Computed values

formula	space group	theory	remark	result
BaHgTeS	No. 36	DFT-HSE06	-	calculated minimum direct energy gap 1.41 eV
Pb2PoO3(TeO3)	No. 4	HSE06 with spin-orbit coupling	-	valence-band-edge valley splitting calculated with HSE06 68 meV; HSE06+SOC band gap indirectness (E_dir − Eg) 0.36 eV
Ta4VRu3	No. 123	r2SCAN+rVV10	-	formation enthalpy -0.40 eV/atom
Rb2Cd(CO3)2	No. 166	DFT-r2SCAN	-	cell volume per atom 14.3 Å3/atom
Li19Cu6Cl17	Cmmm	optB86b-vdW	-	volumetric mass density 2.75 g/cm³; formation energy with respect to competing phases 36 meV/atom; total DOS at the Fermi energy 0.08 per eV per atom
Zr2Rh	No. 70	DFT-r2SCAN	-	formation enthalpy -0.58 eV/atom
SbOBr	No. 62	r2SCAN+D4	-	total magnetic moment per atom 0.00 μB per atom
cubic Laves phase ThOs2	-	PBEsol with the coupling to phonons	-	electronic heat capacity coefficient γel 12.48 mJ/(mol K²)
LuBO3	No. 182	DFT-r2SCAN	-	static k value 10.2
RbHClF	No. 160	DFT-r2SCAN	-	optical dielectric constant 1.89; minimum optical phonon frequency at q = 0 90 cm⁻¹; highest phonon frequency at Γ with the non-analytical term correction 2676 cm⁻¹; average frequency of the IR-active modes 104 cm⁻¹
K2MnAsCl	No. 129	r2SCAN+rVV10	or more	maximum eigenvalue of the hole effective-mass tensor 50 mₑ
LiI3	No. 84	DFT-r2SCAN	-	electron effective mass m* 0.52 mₑ
Te2O5	P21	r2SCAN, averaged at 300 K	-	⟨mh*⟩ 3.76 mₑ
MgSeS	No. 31	r2SCAN+rVV10	-	volumetric mass density 3.56 g/cm³; formation energy with respect to competing phases 115 meV/atom; cohesive energy (E_coh) 3.55 eV/atom
PtGeS	No. 29	DFT-r2SCAN	-	volumetric mass density 9.70 g/cm³; formation energy with respect to competing phases -213 meV/atom; cohesive energy (E_coh) 4.85 eV/atom
InSn2Cl5	No. 140	r2SCAN+rVV10	-	volumetric mass density 4.07 g/cm³; formation energy with respect to competing phases 20 meV/atom; cohesive energy (E_coh) 3.18 eV/atom